amorphous SiO$_{2}$ surface bearing 4.1 OH groups per nm², reaction [CHO2]* + MoCl5 → Cl* + [CHO2]MoCl4 at a full inhibitor layer of HCOOH (bound by HCOOH + OH* → CHO2* + H2O; 4.1 per nm²), 1.45 nm² surface unit cell
functional: optB88-vdW//r²SCAN+rVV10
remark: not checked against measurements; an unconfirmed saddle; one patch of a glass that a learned potential made; the slab has a lower form
apparent activation energy relative to the separated reactants: 0.07 eV
E$_{TS}$ − E$_{IS}$, with the adsorbed state as initial state (IS): 1.10 eV